DFT results

Formula; Space group; System; Theory; Remark; Result
FeNi4; #71; -; EAM (force field); -; "VRH shear modulus G 110.9 GPa; Hill-averaged Young's modulus 286.2 GPa; Poisson's ratio (Voigt–Reuss–Hill average) 0.290; polycrystalline longitudinal sound velocity 6.420 km/s; S-wave velocity of the polycrystalline material 3.489 km/s; θ_D from elastic constants 527.6 K"
Al2Se3; Cc; +1% biaxial strain in the (001) plane; r²SCAN; without LO-TO splitting; highest optical phonon frequency at Γ 422 cm⁻¹
Ta2W2Nb; #107; -; TM; -; mean density of states in a window of roughly ±0.2 eV centred on E_F 0.883 states/eV per atom
InB4As5; #44; -; PBEsol; -; V/N 15.8 Å3/atom
BaCa2S3; #164; -; PBEsol; -; "m_h* (harmonic average over directions) 0.501 m_e; VRH shear modulus G 34.08 GPa; Hill-averaged Young's modulus 84.72 GPa; elastic stiffness constant C11 94.51 GPa; elastic stiffness constant C12 30.13 GPa"
Mn5Ge; #164; -; WC; -; theoretical energy gap 0.00 eV
Be2Cd2ZnTe5; #160; -; HSE06; -; lowest zone-centre optic mode frequency (negative when imaginary) 27.26 cm⁻¹
K2N2F; #12; -; r²SCAN; -; mean density of states in a window of roughly ±0.4 eV centred on E_F 0.377 states/eV per atom
Mg2HgZnTe4; Pmm2; on the lattice of Cd2HgZnTe4; PBEsol; -; lowest zone-centre optic mode frequency (negative when imaginary) 26.07 cm⁻¹
Sc3AlN4; C2/m; -; r²SCAN; without LO-TO splitting; highest optical phonon frequency at Γ 683 cm⁻¹
Y2ScInN4; #65; -; r²SCAN; without LO-TO splitting; highest optical phonon frequency at Γ 630 cm⁻¹
LiZrPdIn; #216; -; r²SCAN; -; "lattice thermal conductivity (κ_xx + κ_yy + κ_zz)/3 at 300 K 9.935 W m⁻¹ K⁻¹; average lattice thermal conductivity of the isotopically pure crystal at 300 K 10.52 W m⁻¹ K⁻¹"
Sn3Ge2Si7; Cm; -; r²SCAN; -; lowest zone-centre optic mode frequency (negative when imaginary) 31.45 cm⁻¹
TiIrZnAl; #216; -; MS0; doubtful: the gap is so narrow that the bands may be inverted; average electron effective mass 1.23 m_e
SnPbS2; #166; -; PBEsol; -; lowest zone-centre optic mode frequency (negative when imaginary) 46.00 cm⁻¹
YAlO3; Imma; -; r2SCAN+D3(BJ)-ATM; -; theoretical direct gap E_g,dir 4.959 eV